- amorphous In-Zn-O with In:Zn = 1:2, O atom (of a hydroxyl; neighbours Zn at 1.95 Å (which has 4 O), Zn at 1.97 Å (4 O), Zn at 2.03 Å (4 O); H at 1.028 Å; 1.03 Å from the defect) at interstitial H (charge +1; as a hydroxyl; nearest metals Zn at 2.3 Å, Zn at 2.4 Å, Zn at 2.6 Å, Zn at 2.6 Å and Zn at 2.6 Å): LAK on r2SCAN geometries (remark: such values missed their lab check; a learned potential made the glass) C_Q (e²qQ/h) of ¹⁷O -3.60 MHz, electric-field-gradient (EFG) asymmetry η 0.67
- CHF$_3$ adsorbed on amorphous HfO$_2$ with 6.7 F per nm², coverage 0.84 per nm², intact: rev-vdW-DF2//r2SCAN+rVV10 (remark: not checked against measurements; one small patch, and a learned potential made the glass; the surface is metastable, as it has a lower form) E$_{ad}$ (negative values indicate attraction to the surface) -0.49 eV
- HfZrO$_4$ (Pc), Ti replacing Hf complexed with Al replacing Hf, polar orthorhombic phase, Hf and Zr in alternate (001) planes, charge -2, spin 1/2, about C1 symmetry, nucleus: Hf with 7 O at 2.01 to 2.32 Å, 3.77 Å from the atom with the most spin: PBEsol on HSE06 geometries Voronoi atomic spin population ρ 0.002 electrons
- bixbyite Sc$_2$O$_3$, N replacing O complexed with Mg replacing Sc, in its lowest form at each charge: DFT-HSE06 (remark: the supercell may bias an open shell's anisotropy; not checked against measurements) lowest eigenvalue of the elastic dipole tensor in charge state +2, with the Fermi level at the VBM (positive for lattice expansion) 1.1 eV, second-largest principal value of the elastic dipole tensor P$_{ij}$ at q = +2 with the Fermi level at the valence band edge (positive sign for expansion) 7.8 eV, elastic dipole tensor, max. principal value (q = +2, E$_F$ at VBM, > 0 for expansion) 9.8 eV
- bare anatase-phase TiO$_2$ (101) substrate, F atom (bonded to Mo, and to Ti of the surface; one of 2 alike) of intact adsorbed MoF6, coverage 0.86 per nm²: r2SCAN on r2SCAN+rVV10 geometries (remark: at best metastable, as a reacted form is lower) ground-state Bader charge of F -0.65 e, q$_{Bader}$(F) with the core hole (hole charge included) 0.00 e, gain in QTAIM electron population of the adsorbate due to the core hole (exaggerates the charge transfer) 0.21
- H-covered AlN(0001)-(2×2) surface with N adatoms, neutral B atom on Al's site, 1.00 nm² cell: HSE06-D3(BJ)//r2SCAN+rVV10 (remark: r2SCAN+rVV10 missed its lab check; includes a rearrangement of the surface; the dopant has lost some of that site's bonds) energy change on moving the solute from the fifth atomic layer to a top-layer site that carries an adatom (negative if favourable) -0.19 eV, segregation energy from the fifth to the third atomic layer (negative if favorable) -0.03 eV
- an extra H atom in amorphous Ta50C25N25, in one cell, at the highest saddle of the easiest endless path, with nearby atoms Ta 1.80, Ta 1.84, C 1.85, Ta 2.19, Ta 2.25 Å away: DFT-r2SCAN (remark: a learned potential made the glass) H imaginary frequency, lowest of 3 modes, frozen-host approximation 603 cm⁻¹, frequency of the second-lowest of the three hydrogen vibrational modes with the host held fixed 1286 cm⁻¹, wavenumber of the highest of three localised hydrogen modes in a rigid host 1786 cm⁻¹
- reaction Zr(C2H4)CpCl2* → ZrCpCl2* + C2H4* on Al-terminated D023-ZrAl3(110): optB88-vdW//rev-vdW-DF2 (remark: this method puts whole depositions too far uphill) reaction energy at infinite separation of the adsorbed species -0.41 eV
- w-AlN, O replacing N complexed with Ca replacing Al, charge +1, spin 1/2, about C1 symmetry, nucleus: N with 4 Al at 1.85 to 1.91 Å, 2.81 Å from the atom with the most spin: DD-PBE0 on HSE06 geometries isotropic part of the nitrogen-14 hyperfine tensor 3.29 MHz, dipolar hyperfine coupling T of ¹⁴N (A∥ = A$_{iso}$ + 2T) 3.20 MHz, e²Qq/h (¹⁴N) -0.13 MHz, Voronoi atomic spin population ρ 0.055 electrons
- gas-phase ligand-exchange TS for SnCl$_4$ + BBr$_3$ → SnBrCl$_3$ + BBr$_2$Cl, singlet path: ωB97X-D3(BJ) distance between the B and Cl atoms of the bond being made 1.95 Å, MBO(B···Cl) for the bond being formed 0.82
- Mo-site Ga in amorphous MoN, mean over sites: DFT-r2SCAN (remark: not checked against measurements; a learned potential made the glass; other atoms move most in some hops; only 2 sites gave a value; sites were chosen for an easy hop of the host's atom) migration energy for exchange with a neighbouring Mo vacancy 0.66 eV
- low-cristobalite SiO$_2$ (101) facet terminated by single silanols at 4.9/nm², surface O atom (bonded to H and Si, and to In of the adsorbate; level with the adsorbate-free surface's top heavy atom) beside the adsorbed product of the step O-InEt2* + O3 → O-InEt(OOOEt)* (earlier: InEt3 binds at O-H and loses Et as C2H6), coverage 0.61 per nm²: r2SCAN ΔSCF on r2SCAN+rVV10 geometries (remark: its lab check passed, but had no case like this; the product may have lower forms) O 1s core ionization energy (relative to the vacuum level of the surface with no adsorbate, calibrated using one experimental peak) 539.28 eV, XPS chemical shift of O 1s from the substrate component 1.31 eV, O 1s initial-state shift vs. the substrate line 1.16 eV, final-state term of ΔE$_B$(O 1s) relative to the substrate peak 0.15 eV
- amorphous In-Zn-O with In:Zn = 2:1, Zn atom (neighbours O at 1.96, 2.00 and 2.03 Å; H at 1.64 Å; nearest metal Zn at 2.92 Å; 1.64 Å from the defect) at two interstitial H from a split H2 (charge 0; as one H on metal and a hydroxyl; the metals nearest to either H are Zn at 1.6 Å, Zn at 1.7 Å, In at 2.6 Å, Zn at 2.6 Å and In at 2.6 Å): HSE06 ΔSCF on r2SCAN geometries (remark: not checked against measurements; a learned potential made the glass) ΔBE(Zn 2p) relative to the Zn mean in the defect-free film 0.44 eV
- Si$_3$Ge:S (P-4m2, [S] = 7.5×10²⁰ cm⁻³, 2.08% of Si sites), ordered alloy, periodic array of neutral dopants, site beside 2 Si and 2 Ge, at the undoped r2SCAN lattice, site symmetry mm2, no spin-orbit coupling: TASK on r2SCAN geometries (remark: not checked against measurements; another form is close in energy, and other methods may prefer it; its carriers are neither clearly free nor bound) calculated shift in bandgap energy from the undoped to the doped crystal (host-like band edges) 0.024 eV
- β-Si3N4(0001) with 6.0 NH2 and 6.0 NH per nm², etch step (*N)2(*NH)Si(CF3) + HF(g) → (*N)2(*NH)SiF + CHF3(g) (HF replacing CF3), 1.50 nm² cell: r2SCAN+rVV10 (remark: this method missed its lab check on barriers; a higher saddle may lie on the way; a lower path may exist) activation barrier relative to the adsorbed reactants 2.70 eV, TS energy relative to isolated reactants 1.93 eV, energy barrier for the back reaction from the adsorbed product complex 4.00 eV
- gaseous YEt2(OH), name: diethyl(hydroxo)yttrium: binary-encounter-Bethe (BEB) theory on Hartree-Fock orbitals with an ωB97M-V threshold (remark: not checked against measurements) ionization rate constant K$_{iz}$ for Maxwellian electrons at T$_e$ = 2 eV 8.6e-16 m³/s, ionization rate constant K$_{iz}$ for Maxwellian electrons at T$_e$ = 3 eV 5.2e-15 m³/s, ionization rate constant K$_{iz}$ for Maxwellian electrons at T$_e$ = 5 eV 2.8e-14 m³/s, ionization rate constant K$_{iz}$ for Maxwellian electrons at T$_e$ = 10 eV 1.3e-13 m³/s